Simulation summary

LDA run on ZrK2F4Br2 (I4/mmm, No. 139) finished: arithmetic mean of the Voigt and Reuss shear moduli = 5.45 GPa, isotropic Young's modulus in the Voigt–Reuss–Hill (VRH) scheme = 15.29 GPa, Hill-averaged Poisson ratio = 0.404, polycrystalline P-wave velocity = 3.161 km/s, polycrystalline transverse sound velocity = 1.270 km/s
LDA run on lithium orthothiostannate (I-42m, No. 121) finished: volume = 20.0 Å^3/atom
HSE06 run on cobalt phosphorus trisulfide (C2/m, No. 12) finished: theoretical VBM–CBM gap = 0.00 eV
r2SCAN+D3(BJ) run on C4H6N4O3S2 (P-1), -1.5% biaxial strain in the (100) plane (remark: doubtful) finished: electron effective mass = 3.36 m_0
PBEsol run on Ni3Fe (I4/mmm), on the lattice of Ni3Al finished: C13 = 171.1 GPa, C33 = 259.0 GPa, C44 = 146.0 GPa, largest atomic spin magnetic moment = 2.828 μ_B, Hill-averaged Poisson ratio = 0.294, polycrystalline P-wave velocity = 5.956 km/s [measured: unstrained Ni3Fe (phase not stated): ordered moment = 2.91 μB (for Fe)]
r2SCAN run on Bi4Sc5Te (Immm, No. 71), on the lattice of Sc5Bi4Se finished: density of states within about 0.2 eV of the Fermi energy = 0.281 states/eV per atom
r2SCAN run on Nb2S5 (C2/m) finished: formation energy = -0.82 eV/atom
r2SCAN+D3(BJ) run on W4Se5Te3 (Cm, No. 8), +3.6% uniaxial strain along [010], other dimensions held finished: theoretical VBM–CBM gap = 0.79 eV
r2SCAN run on CdAuAgSiSe4 (I-4, No. 82) finished: theoretical VBM–CBM gap = 0.36 eV
HSE06 run on Zn4CoMn (Immm, No. 71) finished: volume = 14.3 Å^3/atom
HSEsol run on Cu2PdAuSn2 (P4/nmm) finished: theoretical VBM–CBM gap = 0.00 eV
PBEsol+DMFT run on VWTa2Te8 (P3m1, No. 156), -0.8% biaxial strain in the (0001) plane finished: largest long-lived d-shell local moment in the paramagnetic state = 0.828 μ_B, max. d-shell μ_inst = 2.031 μ_B, ratio of the quasiparticle effective mass to the band mass = 1.334